DFT results

[r2SCAN-D4//ωB97X-D3(BJ)] gas-phase dissociative ionization e⁻ + CuCl(NMe3) → CuCl⁺ + NMe3 + 2 e⁻ (remark: not checked against measurements): 0 K thermochemical threshold energy = 11.92 eV
[B2GP-PLYP-D3(BJ)//ωB97X-D3(BJ)] gas-phase dissociative ionization e⁻ + n-C3F7 → C3F6⁺ + F + 2 e⁻, parent molecule: heptafluoropropyl radical (remark: not checked against measurements): 0 K thermochemical threshold energy = 12.89 eV